Within DFT (r2SCAN), MgZn2Ga7 [Cmmm] is found to have a nearest neighbours (Zn–Ga) of 2.55 Å and a nearest neighbours (Mg–Ga) of 2.80 Å.
Within DFT (r2SCAN), Ba<sub>12</sub>Au<sub>5</sub>O<sub>2</sub> [C2/m] is found to have a nearest neighbours (Ba–O) of 2.54 Å and a nearest neighbours (Ba–Au) of 3.16 Å.